Formula & Symmetry & Case & Functional & Remark & ¹¹⁹Sn isotropic hyperfine parameter [MHz] & Anisotropic ¹¹⁹Sn hyperfine coupling constant b (A∥ = a + 2b) [MHz] \\
\hline
rutile SnO2 & P42/mnm & Y on Sn's site, charge +1, spin 1, about C2v symmetry, nucleus: Sn with 6 O at 1.99 to 2.16 Å, 2.16 Å from the atom with the most spin, mean of 2 alike & DD-PBE0 on HSE06 geometries & the isotropic part lacks core polarization & 57.1 & 2.77 \\